Computed values

- GaSb (F-43m) with Te on 6.25% of the Sb sites (1.1×10²¹ cm⁻³), periodic array of neutral dopants, at the undoped r2SCAN+rVV10 lattice: DFT (r2SCAN) (remark: the same calculation in HSE06 missed its lab check) change from spin-orbit coupling in the optical effective mass (undoped host with as many electrons in rigid bands) 2 %
- F diffusion along the Rh(111)/Al-terminated α-Al2O3(0001) coincidence interface, 3:1 coincidence cell, rotation angle 30°, Al2O3 strained by -2.2% and -2.2%: DFT (PBEsol) (remark: the same calculation in r2SCAN missed its lab check; an idealized interface; the cell's two interfaces act on each other across the thin layer) energy of the substitutional F above the most stable state of F there 0.70 eV, energy of the pair of substitutional F and a vacancy on Rh sites above the most stable state of F there 0.00 eV
- the gas-phase silylation Zr(N(CH3)2)4 + SiH4 → Zr(N(CH3)2)3(SiH3) + HN(CH3)2: transition-state theory with Eckart tunneling on r2SCAN-D4//ωB97X-D3(BJ) (remark: not checked against measurements) log10 of the rate constant in cm³ molecule⁻¹ s⁻¹ (100 °C, high-pressure limit) -26.0, log10 of the rate constant in cm³ molecule⁻¹ s⁻¹ (200 °C, high-pressure limit) -23.2, log10 of the rate constant in cm³ molecule⁻¹ s⁻¹ (300 °C, high-pressure limit) -21.4, log10 of the rate constant in cm³ molecule⁻¹ s⁻¹ (400 °C, high-pressure limit) -20.0
- a-GaZnO (Ga:Zn = 1:1), O atom (bonded to 2 Ga and 1 Zn at 1.83 to 1.98 Å) (the higher in coupling of 2 such), defect-free, melt-quenched sample 6: r2SCAN with semicore states (remark: such values missed their lab check; a learned potential made the glass) quadrupole coupling C_Q of ¹⁷O 4.84 MHz
- Ti substituting for Sc at the coincidence interface of Al3Sc(111) with Ta-terminated WC-type TaN(0001), one solute per 0.87 nm² of interface, lattice-matched at 1:4 surface cells with a 0° twist, mismatch strain of -1.6% and -1.6% taken up by TaN: RPBE (remark: the same calculation in r2SCAN missed its lab check; an idealized interface, with no sites tried inside the TaN; the conductor would break within itself first) Rice-Wang change in the work of separation per solute atom (negative if embrittling) (solute on the Al3Sc fracture surface) 0.12 eV
- O interstitial near the amorphous Al2O3/amorphous InGaZn4O7 interface, distance to interface 1 = 5.7 Å, in a-InGaZn4O7, local coordination 1 Ga + 2 Zn at q = +1, 3 Ga at q = -2: DFT (r2SCAN) (remark: one site in one model; the glass itself may hold the carrier; the defect moves or rebonds away from this site; the same calculation in HSE06 missed its lab check) transition level above valence band of amorphous InGaZn4O7 (+1/0) 0.16 eV
- amorphous In-Zn oxide (In:Zn = 1:5), 9 non-hydroxyl O atoms (those within 4 Å of the defect) at interstitial H (charge -1; as a hydroxyl; nearest metals Zn at 2.2 Å, Zn at 2.3 Å, Zn at 2.4 Å, Zn at 2.4 Å and Zn at 2.5 Å): DFT (r2SCAN) (remark: not checked against measurements; a learned potential made the glass; metals trap two of the electrons, and in HSE06 such forms are almost never as stable as charge +1; includes a lasting rearrangement of the glass; without the cell's charged background, about 0.2 eV higher per unit of positive charge) mean initial-state O 1s binding-energy shift (relative to the same atoms without the defect) -0.25 eV
- gaseous MoCl5(py), name: pentachloro(pyridine)molybdenum: B2GP-PLYP-D3(BJ)//ωB97X-D3(BJ) (remark: not checked against measurements) vertical ionization energy 8.07 eV, adiabatic ionization energy 8.04 eV, vertical electron affinity 3.28 eV, adiabatic electron affinity 3.59 eV, anion vertical detachment energy 3.69 eV
- a-Nb2O5, reaction Nb-O + CH3OH → Nb-OCH3 + H-O of one molecule with one Nb-O bond, pristine site before the molecule arrives: 1.8 Å Nb–O bond selected for low product energy, Nb coordinated by 5 O, leaving O by 2 Nb, angle to the bond 142°: r2SCAN+rVV10 (remark: a learned potential made the glass) Bader charge of the attacked Nb 2.84 e, Bader charge of the leaving O -1.09 e
- V2AlC [P63/mmc], interstitial Pd: DFT (r2SCAN) (remark: not checked against measurements) solution energy (against bulk Pd) 2.06 eV
- gallium(III) nitride [No. 186], N PKA, wurtzite, coordinated by 4 Ga, 192-atom supercell at 0 K, recoil direction about 3° from [000-1] and 3° from the direction to a bonded neighbor, impact parameter 0.1 Å with the Ga atom 1.9 Å ahead, single trajectory at a recoil energy of 74 eV: r2SCAN molecular dynamics (remark: the pseudopotentials are a few % off in the closest collision) distance of the struck atom from its site (at 2.47 fs) 0.76 Å, distance of the struck atom from its site (at 3.59 fs) 1.02 Å, distance of the struck atom from its site (at 5.45 fs) 1.04 Å, distance of the struck atom from its site (at 8.07 fs) 0.60 Å, distance of the struck atom from its site (at 11.61 fs) 0.51 Å, distance of the struck atom from its site (at 17.51 fs) 1.44 Å
- HfO2 [Pca21], Al on Hf's site next to F on O's site, charge +1, spin 1/2, on the O site with 3 Hf at a mean 2.10 Å, about C1 symmetry, nucleus: Hf with 7 O at 2.08 to 2.24 Å, 3.6 Å from the atom with the most spin: DD-PBE0 on HSE06 geometries (remark: a lower, rearranged state exists; the electron may be partly the host's own) net spin on the atom (in its Voronoi cell) -0.002 electrons
- hydroxylated monoclinic ZrO2(-111), with 4.5 bridging OH per nm², surface O atom (bonded to H and Zr, and to Al of the adsorbate; 0.4 Å above the adsorbate-free surface's top heavy atom) beside intact adsorbed AlMe2(OiPr), coverage 0.75 per nm²: r2SCAN ΔSCF on r2SCAN+rVV10 geometries (remark: its lab check passed, but had no case like this; a bond of the surface opens) core-level O 1s binding energy (from the vacuum level of the adsorbate-free surface, calibrated to one measured line) 536.96 eV, core-level O 1s binding-energy shift (relative to the substrate's own line) 2.30 eV, initial-state part of the O 1s shift (relative to the substrate's own line) 0.91 eV, final-state (screening) part of the O 1s shift (relative to the substrate's own line) 1.39 eV
- single Re atom on free-standing ML 1H-WS2 with a pair of nearest-neighbour vacant S columns: r2SCAN+rVV10 (remark: this method missed its lab check) energy relative to the free atom (at the transition state for passing through) -3.45 eV, energy relative to bulk Re (at the transition state for passing through) 4.51 eV, energy relative to an adatom on the pristine sheet (at the transition state for passing through) -2.30 eV
- titanium mononitride [No. 225], open step (edge ∥ [11-2]) on the (111) surface (Ti termination), (153) vicinal, unreconstructed one-layer step, 4.5 Å wide terraces, next-to-lowest PBEsol energy edge termination at midpoint chemical potentials, least-coordinated Ti having 2 neighbours, no excess of either element: DFT (PBEsol) lowering of the step energy by relaxation (per period) 382 meV, number of missing neighbours per period (within 2.53 Å, beyond the terraces') 2, step period 5.16 Å, step height 2.43 Å
- amorphous phase of In-Ga-Zn-O with 3:2:1 cation stoichiometry, In atom (bonded to 6 O at 2.09 to 2.43 Å), defect-free, melt-quenched sample 5: LAK on r2SCAN geometries (remark: such values missed their lab check, which had only other elements; a learned potential made the glass) quadrupole coupling C_Q of ¹¹⁵In 206 MHz